Calculated properties

## titanium cobalt ruthenium silicide Ti<sub>2</sub>CoRuSi<sub>2</sub> (R3m, #160)
r²SCAN results
formation energy: -0.35 eV/atom

## intermetallic Cu<sub>13</sub>Co<sub>2</sub> (C2/m, #12)
r²SCAN results
formation energy: 0.07 eV/atom

## CCr<sub>3</sub>N<sub>5</sub>Ti<sub>3</sub> (P3m1, #156)
AM05 results
remark: doubtful: it includes the strain energy of another functional's geometry
formation energy: -0.96 eV/atom

## Zr3Mo13 (Amm2)
PET-MAD-S 1.6 (machine-learned potential) results
formation energy: 0.01 eV/atom

## ordered WTe<sub>0.25</sub>S<sub>1.75</sub> (R3m, #160)
rev-vdW-DF2 results
formation energy: -0.84 eV/atom

## MnCoZn2 (I4/mmm)
HSE06 results
remark: doubtful: it includes the strain energy of another functional's geometry
formation energy: -0.08 eV/atom

## tin zinc telluride SnZn<sub>5</sub>Te<sub>6</sub> (P3m1, #156)
GGA-PBEsol results
formation energy: -0.31 eV/atom

## 2H-TaTe2 (P63/mmc)
r²SCAN+D3(BJ) results
formation energy: -0.39 eV/atom

## ruthenium cobalt nickel germanide RuCo<sub>2</sub>NiGe<sub>2</sub> (P3m1, #156)
GGA-PBEsol results
formation energy: -0.15 eV/atom

## Cd<sub>4</sub>MnSe<sub>4</sub>Te (I-4, #82)
r²SCAN results
formation energy: -0.75 eV/atom

## Ag<sub>2</sub>CrFSe<sub>2</sub> (Pmmn, #59), spins ferromagnetic
mBEEF results
remark: doubtful: it includes the strain energy of another functional's geometry
formation energy: -0.71 eV/atom

## Li<sub>4</sub>S<sub>6</sub>SiSn (Cm, #8)
r²SCAN results
formation energy: -1.13 eV/atom